{"formula": "cubic nickel monoaluminide (NiAl)", "sg": "Pm3̄m", "case": "Nb randomly substituted for Al, defect concentration 24% on the Al sublattice, 11.8 per 100 sites overall, FM starting configuration", "xc": "GGA-PBEsol", "density [g/cm³]": 6.77, "volume change from the perfect crystal with as many sites (uncertain by 0.5 points or more) [%]": 6.3}
{"formula": "bare amorphous HfO₂ surface", "case": "etch step *HfBr + HBr(g) → *HfBr-Br + H (on 1 O) (HBr splitting its H-Br bond; once the site has reacted with 1 HBr), A = 1.19 nm² per surface cell", "xc": "rev-vdW-DF2//r²SCAN+rVV10", "remark": "not checked against measurements; one patch of a glass that a learned potential made; the product is barely a minimum", "reaction energy (from the separated reactants to the product) [eV]": 0.17}
{"formula": "zinc blende gallium monophosphide", "sg": "F4̄3m", "case": "N(P)-S(P) pair, charge 0, spin 1/2, about Cs symmetry, nucleus: Ga with 3 P at 2.34 to 2.35 Å and 1 S at 2.40 Å, 4.31 Å from the atom with the most spin", "xc": "PBEsol on HSE06 geometries", "remark": "this charge is never the stable one", "net spin on the atom (in its Voronoi cell) [electrons]": 0.035}
{"formula": "CH₃CH₂I(ads) → C₂H₅(ads) + I(ads) on Mo(110) at a PhEt precoverage of 1.7 nm⁻²", "case": "1.75 nm² cell, PhEt: ethylbenzene", "xc": "harmonic transition-state theory on rev-vdW-DF2", "remark": "this method missed its lab check on clean surfaces' barriers; a structure isn't fully relaxed; the search may have missed a lower arrangement of the layer", "log10 of the forward rate constant in s⁻¹ (200 °C)": 10.5, "log10 of the forward rate constant in s⁻¹ (300 °C)": 11.0, "log10 of the forward rate constant in s⁻¹ (400 °C)": 11.4, "log10 of the backward rate constant in s⁻¹ (300 °C, per site at unit coverages)": -6.5}
{"formula": "amorphous In-Ga-Zn oxide (In:Ga:Zn = 1:1:2)", "case": "O atom (bonded to 1 In, 1 Ga and 1 Zn at 1.82 to 2.11 Å), defect-free, quenched sample 7", "xc": "LAK on r²SCAN geometries", "remark": "such values missed their lab check; a learned potential made the glass", "quadrupole coupling C_Q of ¹⁷O [MHz]": 4.32}
{"formula": "amorphous-phase La₂O₃", "case": "reaction La-O + H2O → La-OH + H-O of one molecule with one La-O bond, one representative scissile bond (2.34 Å), attacked La centre bound to 7 O, leaving-group O bound to 4 La at 96°, 102° and 102° to the scissile bond", "xc": "PBE0-D3(BJ) on r²SCAN+rVV10 geometries", "remark": "not checked against measurements; a learned potential made the glass; other bonds change too; the search is unsure in glasses with a metal", "energy of the molecule beside the bond before it reacts (relative to the free gas and the empty glass) [eV]": 0.23}
{"formula": "the aqueous cleavage of the Y-O bond of YCl2(H2O)-OY(OH)2(H2O) (a cluster model of Y2O3) by H2O2 (keeping its O-O bond)", "case": "3 further explicit waters, etchant at 1 mol/L, a path on which the metal first binds the new group", "xc": "ωB97M-V/C-PCM//B3LYP-D4", "remark": "this method missed its lab check; a structure keeps a stray imaginary mode; includes the metal's uptake of water; the metal may hold too few waters; forms with a further bridge, which can be much lower, were left out", "Gibbs energy of the first intermediate relative to the separated reactants (with the bond whole and a new group other than water on the metal, 25 °C) [kJ/mol]": -182.4}
{"formula": "InMe3 adsorbed on GaN(10-10), with one F on each top Ga and one H on each top N", "case": "coverage 1.01 per nm², intact", "xc": "r²SCAN+rVV10", "remark": "at best metastable, as a reacted form is lower in r2SCAN+rVV10", "shortest bond from adsorbate In to surface F [Å]": 2.44, "largest change in In-C bond length on adsorption [Å]": 0.016}
{"formula": "interstitial H near the interface of Al2SiO5 on GaN(0001)", "case": "2.3 Å into the amorphous Al2SiO5 from interface 2, the N face, (000-1), of GaN against Al2SiO5, bonded to 2 O at charge +1, bonded to 1 Al at charge -1", "xc": "HISS", "remark": "one site in one model; the H stays a proton, with its electrons on the stack's own atoms; the same calculation in HSE06 missed its lab check", "effective correlation energy U (charge 0) [eV]": -3.39}
{"formula": "Si(110), with one H on each top Si atom", "case": "etch step (*Si)(*SiH)2SiH + NF2(g) → (*Si)(*SiH)2Si• + NHF2(g) (NF2• taking H), 1.25 nm² cell", "xc": "HSE06-D3(BJ)//r²SCAN+rVV10 with a ωB97M-V cluster correction", "remark": "r2SCAN+rVV10 missed its lab check on barriers; semilocal DFT tends to lower or remove radicals' barriers", "activation barrier (from the adsorbed state) [eV]": 0.68, "transition-state energy (relative to the separated reactants) [eV]": 0.57, "reverse barrier (from the adsorbed products) [eV]": 0.61, "overall barrier (largest rise from any state to a later one, desorption included) [eV]": 0.68}
{"formula": "reconstructed bare β-Si₃N₄(0001)", "case": "one impact of a neutral 50 eV Ar atom, θ = 75°, impact parameters 1.55 Å to N at 0.5 Å below the top and 1.64 Å to Si at 0.9 Å below the top, T = 0 K, depth z positive into the slab from the highest host atom, z < 0 above it", "xc": "r²SCAN molecular dynamics", "remark": "one trajectory, not a mean", "depth of the projectile (at 0.8 fs) [Å]": -2.96, "depth of the projectile (at 5 fs) [Å]": -2.80, "depth of the projectile (at 9.2 fs) [Å]": -2.63, "depth of the projectile (at 13.4 fs) [Å]": -2.46, "depth of the projectile (at 17.6 fs) [Å]": -2.29, "depth of the projectile (at 21.7 fs) [Å]": -2.13}
{"formula": "gaseous Cr(CH2tBu)4 (CH2tBu has SMILES CC(C)(C)[CH2-])", "case": "from the crystal with space group Pbca, 8 formula units per primitive cell, an ordered model of a disordered crystal", "xc": "r²SCAN on an unrelaxed geometry taken from a crystal", "energy of the S = 0 state relative to the S = 1 state [kJ/mol]": 186, "energy of the S = 2 state relative to the S = 1 state [kJ/mol]": 307}
{"formula": "monoclinic zirconium oxide", "case": "Cl(O)-V(O) pair, defect charge -1, O site with CN = 3, host d(O–Zr) = 2.05–2.16 Å", "xc": "r²SCAN", "Bader charge of Zr (one atom 4.3 Å from the defect's centre, the lower in value of 2 sorts there) [e]": 2.42, "Bader charge of Zr (one atom 4.3 Å from the defect's centre, the higher in value of 2 sorts there) [e]": 2.63, "Bader charge of Zr (one atom 5.1 Å from the defect's centre) [e]": 2.60, "Bader charge of O (one atom 5.6 Å from the defect's centre) [e]": -1.30}
{"formula": "cubic carborundum (SiC)", "sg": "F4̄3m", "case": "Si_i at the Si core of the Lomer edge dislocation, Burgers vector 1/2⟨110⟩, line along ⟨110⟩, glide plane (001), core structure: 5/7 ring, one defect per 12.3 Å of line", "xc": "dielectric-dependent r²SCAN hybrid on r²SCAN geometries", "remark": "the same calculation in r2SCAN missed its lab check in Si; an electronic state is unsure; the crystal between the cell's cores is strongly sheared", "binding energy to the dislocation (positive if they attract, Fermi level at mid-gap, charge +1 at the core and +3 in the bulk) [eV]": 6.31}
{"formula": "diamond-cubic germanium", "sg": "Fd3̄m", "case": "Cr(Ge) center, at the measured lattice, charge 0, spin 1, about Td symmetry, nucleus: Cr with 4 Ge at 2.47 to 2.48 Å, part of the defect and with the most spin", "xc": "DD-PBE0 on HSE06 geometries", "remark": "not checked against measurements; may be spin-contaminated", "quadrupole coupling eQVzz/h of ⁵³Cr [MHz]": 0.00}
{"formula": "hexagonal tantalum diboride (TaB₂)", "sg": "P6/mmm", "case": "vanadium on the Ta site", "xc": "RPBE on r²SCAN geometries", "magnetic moment of V [μB]": 0.61}
{"formula": "substitutional K on the W site in amorphous W₂C", "case": "averaged over sites", "xc": "PBEsol on r²SCAN geometries", "remark": "not checked against measurements; a learned potential made the glass; some hops differ from the host atom's; only 1 site gave a value; sites were chosen for an easy hop of the host's atom", "binding energy to a neighbouring W vacancy (positive if they attract) [eV]": 1.01}
{"formula": "In4AsP3", "sg": "P-43m", "case": "interstitial Pd, an ordered alloy, with the pure elements as reservoirs", "xc": "rev-vdW-DF2 with HSE06 band edges", "remark": "a lower state may be missing; not checked against measurements", "formation energy with Fermi level in mid gap [eV]": 0.78, "most stable charge with Fermi level in mid gap [e]": 0.00}
{"formula": "amorphous InGaZnO_x (In/Ga/Zn molar ratio 4/1/1)", "case": "O atom (bonded to 2 In, 1 Ga and 1 Zn; 3.35 Å from the defect) at interstitial H (charge +1; as a hydroxyl; nearest metals Ga at 2.7 Å, Ga at 2.7 Å, In at 2.8 Å, In at 2.8 Å and In at 3.0 Å)", "xc": "LAK on r²SCAN geometries", "remark": "such values missed their lab check; a learned potential made the glass", "quadrupole coupling C_Q of ¹⁷O [MHz]": 1.96}
{"formula": "GeO₂ (rutile, P4₂/mnm, clean (110) surface)", "case": "reaction Ge* + WF6(g) → [1 W in Ge's place, with 2 F adsorbed]* + GeF4(g) at a top Ge atom (originally bonded to 5 O), A = 1.43 nm² per surface cell", "xc": "rev-vdW-DF2//r²SCAN+rVV10", "remark": "not checked against measurements; sensitive to the slab's thickness", "reaction energy of the conversion [eV]": -0.43}
{"formula": "single tantalum adatom on tungsten (110) subjected to 3% in-plane biaxial compression", "xc": "transition-state theory on PBEsol with r²SCAN+rVV10's prefactor", "remark": "not checked against measurements", "rate per path of hopping in the easiest direction (25 °C) [s⁻¹]": 1.5, "rate per path of hopping in the easiest direction (100 °C) [s⁻¹]": 380, "rate per path of hopping in the easiest direction (250 °C) [s⁻¹]": 220000, "rate per path of hopping in the easiest direction (400 °C) [s⁻¹]": 7.2e+06}
{"formula": "cubic boron monoarsenide", "case": "C(As)-Hᵢ pair, trigonal C_3v center, charge q = 0", "xc": "r²SCAN", "bond length H-C (at the defect, 64-site cell, one k-point) [Å]": 1.230, "net spin moment [μB]": 0}
{"formula": "Pca2_1 Hf₀.₅Zr₀.₅O₂ (101) slab in vacuum (8 cation layers)", "case": "polar axis: c, ordering: alternate Hf and Zr planes, adsorbate loading per face: 1 NH₃ per 37 Å²", "xc": "r²SCAN on r²SCAN+rVV10 geometries", "remark": "not checked against measurements; includes the effect of the field from its faces' net charge; the bare film is only metastable; it may have no barrier to the lower form; only metastable", "energy change from the bare film (per NH3 taken up, negative if favorable) [eV]": -1.618}
{"formula": "reaction of the F⁻ anion with Ti(OH)₃–OTi(OH)₃ (model compound for TiO₂) that cleaves the Ti–O linkage in water", "case": "6 additional explicit water molecules, 1 M etchant, alternative to the lowest pathway found, incoming group binds to the metal first", "xc": "ωB97M-V/C-PCM//B3LYP-D4", "remark": "this method missed its lab check; the metal has fewer neighbors than in many solids, so may react far more easily than its film; the metal may hold too few waters; ωB97M-V's barriers on metals are below measured ones; forms with a further bridge, which can be much lower, were left out", "Gibbs energy barrier at 25 °C (largest rise from the reactants or any minimum reached first) [kJ/mol]": 45.0}
{"formula": "clean Cu(111)", "case": "C atom (in CH3; bonded to 3 H, and to 3 Cu of the surface) of the adsorbed product of the step AlMe2(OiPr) → AlMe(OiPr)* + Me*, surface coverage 1.14 nm⁻²", "xc": "RPBE ΔSCF on r²SCAN+rVV10 geometries", "remark": "not checked against measurements; the product may have lower forms", "core-level C 1s binding-energy shift (relative to C bonded to 3 H and Al in gaseous AlMe2(OiPr), after adding the adsorbate-free surface's work function) [eV]": -1.18}
{"formula": "gas-phase dissociative electron attachment e⁻ + AlMe(acac) → Al(acac)⁻ + CH3", "case": "acac: acetylacetonato", "xc": "CCSD(T)//ωB97X-D3(BJ)", "remark": "not checked against measurements", "thermochemical threshold energy at 0 K [eV]": 1.16}
{"formula": "amorphous InGaZnO_x (In/Ga/Zn molar ratio 1/4/1)", "case": "O atom (bonded to 3 Ga and 1 Zn; to 2 Ga and 1 Zn without the defect; 3.40 Å from the defect) at an O vacancy holding two H (charge +2; as one H on metal and a hydroxyl; the missing O was bonded to 1 In, 1 Ga and 1 Zn; nearest metals Ga at 2.0 Å, In at 2.2 Å, Zn at 2.2 Å, Ga at 3.2 Å and Ga at 3.8 Å)", "xc": "HSE06 on r²SCAN geometries", "remark": "such values missed their lab check; a learned potential made the glass", "quadrupole coupling C_Q of ¹⁷O [MHz]": -3.67}
{"formula": "reaction Si2H6* → 2 SiH3* on Ni/Si-terminated NiSi(111) precovered with 1.9 (EtCp) per nm²", "case": "lateral cell area: 1.54 nm²", "xc": "harmonic transition-state theory on r²SCAN+rVV10//rev-vdW-DF2", "remark": "the same calculation in rev-vdW-DF2 missed its lab check on clean surfaces' barriers; the barrier may be far too high, as the top wasn't joined to the reactant; no saddle, as the path falls straight to the products", "log10 of the forward rate constant in s⁻¹ (200 °C)": 8.8, "log10 of the forward rate constant in s⁻¹ (300 °C)": 9.0, "log10 of the forward rate constant in s⁻¹ (400 °C)": 9.1, "log10 of the backward rate constant in s⁻¹ (300 °C, per site at unit coverages)": -3.7}
{"formula": "BN", "sg": "F-43m", "case": "interstitial Mg, neutral, 1e20 defects/cm³", "xc": "HSE06 (partly with r²SCAN force constants) + T-matrix and Boltzmann transport", "remark": "the same calculation in r2SCAN missed its lab check; from a small supercell, whose images affect the defect strongly", "reduction of the lattice thermal conductivity at 300 K [%]": 70, "added thermal resistivity at 300 K [m K/kW]": 2.6}
{"formula": "an antiparallel bilayer of HfS2 sliding from AbC AcB to AbC BaC stacking", "case": "under a vertical pressure of 8 GPa, sites lettered from the bottom, anions in capitals", "xc": "rev-vdW-DF2", "remark": "not checked against measurements; this method probably binds layers somewhat too strongly", "sliding barrier [meV per unit cell]": 54.37, "sliding barrier per area [meV/Å²]": 4.798}
{"formula": "SiH₃ adsorbed on Si-terminated MnP-structured RhSi(011) (b < a < c) precovered with 8.8 Cl nm⁻²", "case": "lateral cell area: 1.58 nm²", "xc": "optB88-vdW//rev-vdW-DF2", "remark": "the same calculation in rev-vdW-DF2 missed its lab check on clean surfaces", "formation energy (against SiH4(g) and H2(g)) [eV]": -0.72}
{"formula": "ZnTe (F-43m) with Al on 6.25% of the Zn sites (1.1×10²¹ cm⁻³)", "case": "periodic array of neutral dopants, at the undoped r2SCAN+rVV10 lattice, no spin-orbit coupling", "xc": "HSE06 on r²SCAN geometries", "remark": "this method missed its lab check", "computed change in the band gap (undoped host with as many electrons in jellium) [eV]": -0.024}